Calculated properties

solid Bi(C7H14NS2)3 (C7H14NS2 has SMILES CCCCN(CC)C(=S)[S-]), P-1 phase, molecular solid, 2 formula units in each primitive cell
functional: r²SCAN-D4//rev-vdW-DF2
remark: the same calculation in rev-vdW-DF2 missed its lab check on differences between like compounds
sublimation energy excluding zero-point and thermal contributions: 232.4 kJ mol⁻¹
Δ_subH at 298 K (approximated by static Δ_subE − 2RT): 227.4 kJ mol⁻¹
van der Waals (D4) contribution to the static-lattice sublimation energy: 128.2 kJ mol⁻¹

solid C3H6Cl6Ge3 (SMILES [Cl][Ge]1([Cl])[CH2][Ge]([Cl])([Cl])[CH2][Ge]([Cl])([Cl])[CH2]1), molecular crystal, SG P-1, 2 f.u./primitive cell, hypothetical packing modeled on the Si analog
functional: PBE0-D4//rev-vdW-DF2
remark: the same calculation in rev-vdW-DF2 missed its lab check on differences between like compounds
sublimation energy excluding zero-point and thermal contributions: 115.9 kJ mol⁻¹
latent heat of sublimation at 298 K: 111.2 kJ mol⁻¹
van der Waals (D4) contribution to the static-lattice sublimation energy: 123.7 kJ mol⁻¹

phase change Al2I6 (solid) → Al2I6 (gas), P21/c phase, molecular solid, 2 formula units in each primitive cell
functional: r²SCAN+rVV10//rev-vdW-DF2
remark: the same calculation in rev-vdW-DF2 missed its lab check on differences between like compounds
sublimation energy excluding zero-point and thermal contributions: 110.8 kJ mol⁻¹
latent heat of sublimation at 298 K: 105.9 kJ mol⁻¹

solid Ru(C16H36Si4)(CO)3 (C16H36Si4 has SMILES C[Si](C)(C)C1=C([Si](C)(C)C)C([Si](C)(C)C)=C1[Si](C)(C)C), P21/c phase, molecular solid, 4 formula units in each primitive cell
functional: rev-vdW-DF2
remark: this method missed its lab check on differences between like compounds; this functional's sublimation energies depend on the pseudopotentials
sublimation energy excluding zero-point and thermal contributions: 131.4 kJ mol⁻¹
Δ_subH at 298 K (approximated by static Δ_subE − 2RT): 126.4 kJ mol⁻¹
energy required to separate the crystal into isolated molecules frozen at their crystal geometry: 137.4 kJ mol⁻¹
energy of the gas-phase optimised molecule relative to the isolated molecule in its crystal conformation: -6.0 kJ mol⁻¹